excess helium atom in a-Ti35Si22N43, in one cell, at the most stable site, with nearby atoms N 2.62, N 2.73, Si 2.91, Ti 3.01, Ti 3.07, Ti 3.52, Ti 3.65 Å away / r2SCAN (remark: a lowest site has an imaginary mode, so a lower one may exist; a learned potential made the glass) / ω_im of He in the fixed host, lowest of three modes: 85 cm^-1 / frozen-host He vibrational frequency ν_2 (second of three in ascending order): 90 cm^-1 / vibration frequency of the stiffest of the three helium modes in a static host: 299 cm^-1